1. platinum (Pt) [Fm-3m, no. 225], Be on Pt's site at the intrinsic stacking fault on (111): RPBE on r²SCAN geometries (remark: not checked against measurements; a lower structure may be missing) segregation energy (on the site nearest the fault plane, negative if bound) 0.064 eV, segregation energy (on the lowest site near the fault, negative if bound) -0.028 eV
2. amorphous SiO2 slab with 2.1 –OSiMe3/nm² and 2.1 OH/nm² on its surface, C atom (in C4H13HfO4; bonded to 3 H and O; C-O 1.40 Å; one of 3 alike) of reacted Hf(OMe)4 (turned into C4H13HfO4 (with H from the slab, on O)), adsorbed at an areal density of 0.69/nm²: r²SCAN ΔSCF on r²SCAN+rVV10 geometries (remark: not checked against measurements; one small patch, and a learned potential made the glass; the surface is metastable, as it has a lower form; other products may be lower) core-level C 1s binding-energy shift (relative to C bonded to 3 H and O in gaseous Hf(OMe)4) -1.34 eV, initial-state part of the C 1s shift (relative to C bonded to 3 H and O in gaseous Hf(OMe)4) -0.34 eV, final-state (screening) part of the C 1s shift (relative to C bonded to 3 H and O in gaseous Hf(OMe)4) -1.00 eV
3. pristine W(110), ordered monolayer of the carboxylic acid C11H5F17O2 (R-COOH → RCOO* + ½ H2, R = 1H,1H,2H,2H-perfluorodecyl), molecules packed at 2.36 per nm², 1 to a cell: rev-vdW-DF2 (remark: not checked against measurements; a carboxylate has bent over, and binds through its carbon too) reaction energy per molecule (from the uncoated surface and the gas, negative if favourable) -2.84 eV, reaction energy per area (from the uncoated surface and the gas, negative if favourable) -6.7 eV/nm²
4. H_i in a-In-W-O (In:W = 5:1), sample #4, 165 atoms: HSE06 (relaxed in HSE06) + transition-state theory with r²SCAN prefactors (remark: a learned potential made the glass; the activation energy is too high, to judge by measurements on In-Ga-Zn oxides) log10 of the defect's diffusivity in cm²/s (charge +1, at 100 °C) -19.1, log10 of the defect's diffusivity in cm²/s (charge +1, at 200 °C) -15.4, log10 of the defect's diffusivity in cm²/s (charge +1, at 300 °C) -13.0, log10 of the defect's diffusivity in cm²/s (charge +1, at 400 °C) -11.2
5. hafnium zirconate (HfZrO4) [Pc, no. 7], Cr_Hf defect, total magnetic moment 2 μB for q = 0 and 3 μB for q = -1: r²SCAN (remark: such barriers missed their lab check, and real ones can be far lower) classical capture barrier from the configuration-coordinate curves (electron capture at charge 0) 0.81 eV, Marcus capture barrier (electron capture at charge 0) 0.97 eV
6. wurtzite AlN [P63mc], Mg on Al's site next to Zn on Al's site, charge -1, spin 1/2, about Cs symmetry, nucleus: Zn with 4 N at 1.97 to 2.11 Å, part of the defect, 2.11 Å from the atom with the most spin: DD-PBE0 on HSE06 geometries quadrupole coupling eQVzz/h of ⁶⁷Zn 39.7 MHz, net spin on the atom (in its Voronoi cell) 0.050 electrons
7. Mo substituting for Ni at the coincidence interface of NiAl(110) with Ru(0001), substituting on the most open Ni site, one solute atom per 0.93 nm², matched at 8:15 surface cells, rotated by 30°, Ru strained by -0.2% and -2.2%: r²SCAN (remark: not checked against measurements; an idealized interface, with no sites tried inside the Ru) segregation energy from a substitutional site in bulk NiAl (negative if bound) -0.71 eV
8. aminated monoclinic HfO2(001), with 3.8 bridging NH2 and 3.8 bridging OH per nm², C atom (bonded to H and 2 C) of intact adsorbed hexafluoroacetylacetone (enol), coverage 0.95 per nm²: r²SCAN ΔSCF on r²SCAN+rVV10 geometries (remark: its lab check passed, but had no case like this; the surface is metastable, as it has a lower form; at best metastable, as a reacted form is lower; a bond of the surface opens) core-level C 1s binding energy (from the vacuum level of the adsorbate-free surface, calibrated to one measured line) 289.01 eV
9. cubic ZnS (F-43m) with Al on 1.56% of the Zn sites (4.0×10²⁰ cm⁻³), periodic array of neutral dopants, at the undoped r2SCAN lattice, no spin-orbit coupling: r²SCAN (remark: the same calculation in HSE06 missed its lab check) calculated change in the band gap on doping (between the host-like band edges) -0.012 eV
10. bond-breaking step CH3OH* → CH2OH* + hydrogen adatom on rhodium (111) with a preadsorbed PF3 density of 3.0 nm⁻², surface cell area 1.01 nm²: harmonic transition-state theory on rev-vdW-DF2 (remark: this method missed its lab check on clean surfaces' barriers; any barrier to entering the layer is left out) log10 of the reaction probability per collision from the gas (300 °C, if the layer doesn't block it) -2.3
11. reaction Al(CH3)* → Al* + CH3* on Al/Cu-terminated θ-CuAl2(101): optB88-vdW//rev-vdW-DF2 (remark: the same calculation in rev-vdW-DF2 missed its lab check) activation barrier from the adsorbed reactant 0.76 eV
12. monoclinic zirconium(IV) oxide [P21/c, no. 14], Cl_O–Vac_O center, charge +2, spin 1/2, on the O site with 3 Zr at a mean 2.09 Å and the O site with 3 Zr at a mean 2.09 Å, about C1 symmetry, nucleus: Zr with 6 O at 2.03 to 2.28 Å, 3.48 Å from the atom with the most spin: HSE (remark: hardly checked against measurements for such a metal; the orbital term is left out, and may be large; the isotropic part lacks core polarization) axial ⁹¹Zr hyperfine coupling b (A∥ = a + 2b) -10.9 MHz
13. cleavage of the W–O bond by the oxygen atom of NH2OH in a WO2(OH)-OWO2OH cluster representing WO3 in water, 3 additional explicit water molecules, 1 M etchant, pathway in which the metal first binds the incoming group: ωB97M-V/SMD//B3LYP-D4 (remark: this method missed its lab check; the metal has fewer neighbors than in many solids, so may react far more easily than its film; the metal may hold too few waters; ωB97M-V's barriers on metals are below measured ones; forms with a further bridge, which can be much lower, were left out) continuum solvation part of the Gibbs energy barrier at 25 °C 29.0 kJ/mol, zero-point part of the Gibbs energy barrier at 25 °C -4.3 kJ/mol, thermal enthalpy part of the Gibbs energy barrier at 25 °C -2.0 kJ/mol, entropic (-TΔS) part of the Gibbs energy barrier at 25 °C 4.0 kJ/mol
14. 4H-carborundum, Sc_Si–Si_C center, lowest-energy configuration for each charge state: DD-r²SCAN (remark: not checked against measurements) relaxation volume (charge +1, Fermi level at the valence band top) 17.8 Å³, relaxation volume (charge +1, Fermi level at the conduction band bottom) 18.3 Å³, slope of the formation energy with tensile biaxial strain in the (001) plane (charge +1, Fermi level at the valence band top) -437 meV/%, slope of the formation energy with tensile strain under uniaxial stress along [100] (charge +1, Fermi level at the valence band top, minimum over orientations) -298 meV/%, slope of the formation energy with tensile strain under uniaxial stress along [100] (charge +1, Fermi level at the valence band top, maximum over orientations) -38 meV/%
15. Si(100)-2×1 fully covered by H-Si-Si-H dimers, one impact of a neutral 25 eV Kr atom, normal incidence, aim point 0.1 Å from the highest-lying Si, line–atom distances 0.58 Å (H, 1.4 Å above top) and 0.10 Å (Si, at top), 0 K slab: r²SCAN molecular dynamics (remark: not checked against measurements; one trajectory, not a mean) kinetic energy of the reflected Kr 2.87 eV, share of its energy that the reflected Kr keeps 11.5 %, exit angle of the reflected Kr (from the normal) 15 degrees, scattering angle of the reflected Kr (from its incident direction) 165 degrees
16. amorphous In-Ga-Zn oxide (In:Ga:Zn = 2:1:2), Zn atom (with a share of the trapped electrons; neighbours O at 1.89, 1.89 and 1.93 Å; nearest metal Zn at 2.85 Å; 2.54 Å from the defect) at an O vacancy (charge 0; the missing O was bonded to 1 In and 3 Zn; nearest metals Zn at 1.5 Å, In at 1.9 Å, Zn at 2.3 Å, Zn at 2.5 Å and Zn at 3.7 Å): HSE06 on r²SCAN geometries (remark: such values missed their lab check; a learned potential made the glass) quadrupole coupling C_Q of ⁶⁷Zn 49.7 MHz, field-gradient asymmetry η 0.38
17. amorphous In-Ga-Zn oxide (In:Ga:Zn = 1:4:1), O atom (bonded to 1 Ga and 2 Zn; 3.91 Å from the defect) at an O vacancy (charge 0; the missing O was bonded to 2 Ga and 1 Zn; nearest metals Ga at 1.5 Å, Ga at 1.6 Å, Zn at 2.2 Å, Zn at 3.6 Å and Zn at 3.6 Å): LAK on r²SCAN geometries (remark: such values missed their lab check; a learned potential made the glass) quadrupole coupling C_Q of ¹⁷O 2.95 MHz
18. the aqueous cleavage of the Si-O bond of Si(OH)F2-OSiH3 (a cluster model of SiO2) by water, 1 further explicit water, in pure water, associative path: ωB97M-V/SMD//B3LYP-D4 (remark: this method missed its lab check) electronic energy of the third intermediate relative to the separated reactants (adduct) -10.2 kJ/mol, electronic energy of the fourth transition state relative to the separated reactants (Si-O breaks) -4.7 kJ/mol, electronic energy of the product complex relative to the separated reactants -24.7 kJ/mol
19. amorphous In-Ga-Zn oxide (In:Ga:Zn = 4:1:1), O atom (neighbours In at 2.04 Å (which has 5 O), In at 2.13 Å (5 O), In at 2.30 Å (6 O); 3.77 Å from the defect) at an O vacancy holding one H (charge 0; as H on metal; the missing O was bonded to 3 In; nearest metals Ga at 2.0 Å, In at 2.3 Å, In at 2.3 Å, In at 2.6 Å and In at 3.7 Å): r²SCAN (remark: a learned potential made the glass; the structure isn't a minimum in HSE06; it may ionize in a larger cell; this form is never the stable one in HSE06) net s spin on the atom (in its PAW sphere) 0.006 electrons, net p spin on the atom (in its PAW sphere) 0.073 electrons
20. Mo (bcc) sigma-5 (310)[001] symmetric tilt boundary containing Ir, 1 solute atom per 0.78 nm²: RPBE (remark: only its sign in r2SCAN was checked against measurements) Rice-Wang change in the work of separation per solute atom (negative if embrittling) (solute left where the cleavage finds it) -0.30 eV
21. tin(II) oxide (SnO) [P4/nmm, no. 129], litharge structure, in tension along [001], other stresses relaxed: r²SCAN+rVV10 transverse strain (perpendicular to the load and to [100], at 13.8% tensile strain) -0.7 %, transverse strain (perpendicular to the load and to [100], at 15% tensile strain) -0.7 %, transverse strain (perpendicular to the load and to [100], at 17.5% tensile strain) -0.8 %, transverse strain (perpendicular to the load and to [100], at 20% tensile strain) -0.9 %
22. orthorhombic Hf0.5Zr0.5O2 between TiN(111) electrodes with 5.6 more O per nm², Zr atom (bonded to 6 O at 2.01 to 2.34 Å and 1 F at 2.22 Å; bonded to the added F; 5.4 Å into the orthorhombic Hf0.5Zr0.5O2 from the electrode's outer plane that the polarization points towards) at F on O's site (3.8 Å into the orthorhombic Hf0.5Zr0.5O2 from the electrode's outer plane that the polarization points towards) in a stack: r²SCAN (remark: one small model of the interface; the oxide has a head-to-head domain wall) Bader charge of Zr (ground state) 2.39 e
23. wurtzite AlN(0001) thin-film capacitor with its top and bottom Pt(111) electrodes shorted together, 8 cation planes thick, fcc Pt strained to fit the film, abrupt single-domain model, with 1/3 H added for each outermost cation at its top interface: PBEsol with a finer k-mesh on r²SCAN+rVV10 geometries (remark: not checked against measurements; an electrode reconstructed) energy difference between the polarities (polarized up minus down) 0.48 J/m²
24. aqueous Mo-O scission with H2O2 as the etching species (no O-O cleavage, MoO2(OH)-OMoO2OH cluster for MoO3), 3 additional explicit water molecules, 1 M etchant, pathway in which the metal first binds the incoming group: PBE0-D3(BJ)/SMD//B3LYP-D4 (remark: this method missed its lab check; includes the metal's uptake of water; the metal may hold too few waters; forms with a further bridge, which can be much lower, were left out) Gibbs energy of the reactant complex relative to the separated reactants (25 °C) 3.6 kJ/mol, Gibbs energy of the first transition state relative to the separated reactants (Mo-O forms, 25 °C) 11.7 kJ/mol, Gibbs energy of the first intermediate relative to the separated reactants (with the bond whole and a new group other than water on the metal, 25 °C) 3.8 kJ/mol, Gibbs energy of the second intermediate relative to the separated reactants (with the bond whole and a new group other than water on the metal, 25 °C) -32.7 kJ/mol, Gibbs energy of the third transition state relative to the separated reactants (H transfer, 25 °C) 20.3 kJ/mol